LaNiGa2 (#63) by r2SCAN => mean atomic volume 19 Å^3/atom